Q: What does PBEsol give for rhombohedral CuZn(11-20) surface [No. 166] (3.9 Å slab)?
A: The E_surf is 1.54 J m-2.

Task: estimate the r2SCAN result for monoclinic PdAuSn6Bi2(001) surface [No. 3] (17.6 Å slab) (remark: doubtful: it includes the strain energy of another functional's geometry).
Answer: E_surf 0.39 J m-2

Q: What does PBEsol give for triclinic Na2LiNi3O6(001) surface [No. 2] (6.2 Å slab)?
A: The E_surf is 0.50 J m-2.

Task: estimate the PET-OMat-S (machine-learned potential) result for face-centered tetragonal indium metal(001) surface (11.2 Å slab).
Answer: E_surf 0.37 J m-2
In the lab, In (I4/mmm) shows a mean surface energy of 0.6 J/m².

Q: What does RPBE give for monoclinic Os2P2NCl(010) surface [No. 7] (5.6 Å slab) (remark: doubtful: it includes the strain energy of another functional's geometry)?
A: The E_surf is 0.12 J m-2.

Task: estimate the MEAM (force field) result for cubic CoAl3(111) surface [No. 221] (13.0 Å slab).
Answer: E_surf 1.15 J m-2

Q: What does MEAM (force field) give for the (001) surface of PtNi2 [Immm] (7.7 Å film)?
A: The E_surf is 1.70 J m-2.

Task: estimate the PET-MAD-S 1.6 (machine-learned potential) result for orthorhombic Cu2Zn(001) surface [No. 63] (3.7 Å slab).
Answer: E_surf 1.57 J m-2

Q: What does PET-OMat-S (machine-learned potential) give for rhombohedral RuNi(11-20) surface [No. 166] (6.6 Å slab)?
A: The E_surf is 2.45 J m-2.

Task: estimate the PET-OMat-S (machine-learned potential) result for the (11-20) surface of InGaAlAs3 [P3m1] (4.1 Å film).
Answer: E_surf 0.43 J m-2

Task: estimate the PBE result for orthorhombic ordered NbAs0.5P0.5(100) surface [No. 44] (6.8 Å slab).
Answer: E_surf 2.32 J m-2

Q: What does revPBE give for the (100) surface of TiO2-II [Pbcn] (4.6 Å film) (remark: doubtful: it includes the strain energy of another functional's geometry)?
A: The E_surf is 0.82 J m-2.
In experiments on TiO2 (rutile, P42/mnm), the mean surface energy is 2.2 J/m² (calorimetry).